formula, case, theory, remark, TS distance between the N and Ge atoms that become bonded [Å], TS bond length of the Ti–N bond that is cleaved [Å], minimum possible magnitude of the imaginary frequency at the saddle point [cm⁻¹]
bare Ge(100) with asymmetric dimers in a p(2×2) arrangement, "reaction Ti(NMe2)3* → Ti(NMe2)2* + NMe2* (further dissociation; following Ti(NMe2)4 → Ti(NMe2)3* + NMe2*; the grafted Ti is bonded to one Ge of the surface), 1.28 nm² simulation cell", r2SCAN+rVV10, the reference surface isn't in its lowest form, 2.08, 3.05, 72